Calculated properties

transition-state theory on rev-vdW-DF2//r2SCAN+rVV10 predicts that tetrakis(dimethylamido)hafnium adsorbed on a full inhibitor layer of butanoic acid (bound by nPrCOOH → C4H7O2* + ½ H2; 6.1 per nm²), less one molecule per cell, on bare copper(111) (1.48 nm² slab cell, gas phase at 10 Pa) (remark: not checked against measurements; with estimated vibrations) has a log10 θ$_{eq}$ of the intact molecule at 250 °C, neglecting reactions of -11.1.
transition-state theory on rev-vdW-DF2//r2SCAN+rVV10 gives trichloro(cyclopentadienyl)hafnium adsorbed on a full inhibitor layer of aniline (bound by aniline + OH* → C6H6N* + H2O; 4.2 per nm²), less one molecule per cell, on amorphous HfO$_2$ surface with an OH density of 6.7 nm⁻² (1.19 nm² slab cell, gas phase at 10 Pa) (remark: not checked against measurements; one patch of a glass that a learned potential made; with estimated vibrations) a log10 θ$_{eq}$ of the intact molecule at 250 °C, neglecting reactions of -8.6.
transition-state theory on optB88-vdW//r2SCAN+rVV10 predicts that MoO2Cl2 adsorbed on a full inhibitor layer of 3-hexyne (bound by hexyne + H* → C6H11*; 2.7 per nm²), less one molecule per cell, on amorphous WO$_3$ with an OH density of 4.1 nm⁻², as a model of native W oxide (1.46 nm² slab cell, gas phase at 10 Pa) (remark: not checked against measurements; one patch of a glass that a learned potential made; with estimated vibrations) has a log10 θ$_{eq}$ of the intact molecule at 400 °C, neglecting reactions of -8.0.
transition-state theory on ωB97M-V//r2SCAN+rVV10 predicts that dicarbonyl(cyclopentadienyl)cobalt adsorbed on a full inhibitor layer of (dimethylamino)trimethylsilane (bound by SiMe3(NMe2) + H* → SiC3H9* + C2H7N; 2.8 per nm²), less one molecule per cell, on amorphous SiO$_2$ surface with an OH density of 4.1 nm⁻² (1.45 nm² slab cell, gas phase at 10 Pa) (remark: not checked against measurements; one patch of a glass that a learned potential made; the slab has a lower form; with estimated vibrations) has a log10 θ$_{eq}$ of the intact molecule at 250 °C, neglecting reactions of -7.4.
transition-state theory on optB88-vdW//r2SCAN+rVV10 gives H2 adsorbed on a-Al$_2$O$_3$ at 7.2 OH nm⁻² with surface-bound O-Co(C$_5$H$_5$)* from the CoCp2 + O-H* ligand-exchange step with cyclopentadiene elimination (1.11 nm² slab cell, gas phase at 10 Pa) (remark: not checked against measurements; includes a rearrangement of the surface; its electronic state is in doubt; one patch of a glass that a learned potential made; the precursor's own reaction is doubtful; the slab has a lower form) a log10 θ$_{eq}$ of the intact molecule at 250 °C, neglecting reactions of -10.3.
transition-state theory on optB88-vdW//r2SCAN+rVV10 gives bis(ethylcyclopentadienyl)ruthenium adsorbed on a full inhibitor layer of p-toluidine (bound by toluidine → C7H8N* + ½ H2; 1.9 per nm²), less one molecule per cell, on bare Ru(0001) (1.57 nm² cell, gas at 10 Pa) (remark: not checked against measurements; with estimated vibrations) a log10 θ$_{eq}$ of the intact molecule at 250 °C, neglecting reactions of 0.0.
transition-state theory on r2SCAN+rVV10 predicts that Mo(CO)6 adsorbed on a full inhibitor layer of benzenethiol (bound by PhSH → C6H5S* + ½ H2; 2.8 per nm²) on clean (100)-oriented TiN surface (1.78 nm² slab cell, gas phase at 10 Pa) (remark: not checked against measurements; its electronic state is in doubt; with estimated vibrations) has a log10 θ$_{eq}$ of the intact molecule at 250 °C, neglecting reactions of -8.4.
transition-state theory on r2SCAN+rVV10 predicts that H2 adsorbed on wurtzite CoO(0001) with 5.7 bridging OH per nm² (a model of cobalt's native oxide), carrying the product of Ru(dmbd)(CO)3 → Ru(dmbd)(CO)2* + CO (1.40 nm² slab cell, gas phase at 10 Pa) (remark: not checked against measurements) has a log10 θ$_{eq}$ of the intact molecule at 250 °C, neglecting reactions of -7.6.
transition-state theory on optB88-vdW//r2SCAN+rVV10 gives tricarbonyl(cycloheptatriene)molybdenum adsorbed on a full inhibitor layer of ethanol (bound by EtOH → C2H5O* + ½ H2; 6.7 per nm²), less one molecule per cell, on bare tungsten(110) (1.48 nm² slab cell, gas phase at 10 Pa) (remark: not checked against measurements; it binds more strongly between the inhibitors; rates may be too high at low temperature; the reference layer relaxed to a lower form; with estimated vibrations) a log10 θ$_{eq}$ of the intact molecule at 250 °C, neglecting reactions of -9.9.